TiSi₂(001) (Strukturbericht C54, clean surface), F atom (bonded to Ti of the surface) of reacted octafluorocyclobutane (split into F (on Ti), C4F5 (on Ti) and 2 × F (on Si and Ti)), coverage 0.64 per nm² by PBEsol ΔSCF on r2SCAN+rVV10 geometries (remark: not checked against measurements; the thin slab distorts; the surface is metastable, as it has a lower form; other products may be lower) -> core-level F 1s binding-energy shift (relative to F bonded to C in gaseous C4F8, after adding the adsorbate-free surface's work function) -7.20 eV
monoclinic HfO2 in P21/c, S on O's site next to interstitial F, charge -1, on the O site with 3 Hf at 2.04 to 2.14 Å, atom: F with 3 Hf at 2.14 to 2.55 Å, 5 O at 2.26 to 2.58 Å and 1 S at 2.61 Å, part of the defect by HSE06 ΔSCF on r2SCAN geometries (remark: such values missed their lab check, which had only other elements) -> core-level F 1s binding-energy shift (relative to F on O's site at charge +1) -2.28 eV